* GaB4P4Sb in Imm2: optB88-vdW DOS near E_F (about ±0.2 eV) 0.025 states/eV per atom
* Y4Hg3Zn in P4/mmm, external pressure of 8 GPa: HISS DOS near E_F (about ±0.2 eV) 0.504 states/eV per atom
* BaCo2Sb2 in I4/mmm: PBEsol+SOC DOS near E_F (about ±0.2 eV) 0.672 states/eV per atom, largest atomic spin magnetic moment 0.836 Bohr magnetons, max. abs. orbital moment on a single atom 0.071 Bohr magnetons
* Tl2HgSiSe4 in I-42m, at 0.5 GPa: DFT-HSE06 unit cell dimension a 8.072 angstrom, length of lattice vector c 6.761 angstrom, theoretical density 7.188 g cm⁻³, mean nearest-neighbor separation 2.605 angstrom, minimum first-shell coordination distance d_min of Hg 2.698 angstrom, maximum first-shell bond length around mercury 2.698 angstrom [experiment: Tl2HgSiSe4 (tetragonal, I-42m) at ambient pressure: a = 8.003, c = 6.688 Å, density 7.39 g/cm³ (X-ray density)]
* Ni3In in Pm-3m, +1% uniaxial strain along [110]: DFT-PBEsol net magnetization 0.17 μB per atom
* KZn4P2As in P4/mmm: PBEsol+SOC (remark: doubtful: the gap is so narrow that the bands may be inverted) electron effective mass m* 0.21 m₀
* KSnH in Ama2, -1% biaxial strain in the (001) plane: DFT (LDA) lowest zone-centre optic mode frequency (negative when imaginary) 46.10 cm⁻¹
* La4Ga2Si5Ge in C2: DFT-PBEsol volume 21.6 Å³/atom
* Y2Ir2In in Immm: HISS calculated band gap E_g 0.00 eV
* Hf2NiS4 in Cm: DFT-r2SCAN formation enthalpy -1.56 eV per atom
* IrGa in P63/mmc: DFT-PBEsol (remark: doubtful: the cell is unstable against strain in DFT) elastic tensor component C11 130.1 GPa, elastic tensor component C12 216.3 GPa, elastic tensor component C13 182.7 GPa, elastic tensor component C33 329.6 GPa, elastic tensor component C44 142.7 GPa
* MgHg4S5 in R3m: PET-OMAD-S (machine-learned potential) elastic tensor component C44 12.70 GPa, isotropic Poisson ratio (VRH) 0.386, longitudinal acoustic velocity (polycrystalline average) 3.412 km s⁻¹, transverse acoustic velocity v_T in polycrystalline form 1.470 km s⁻¹, θ_D from elastic constants 169.7 K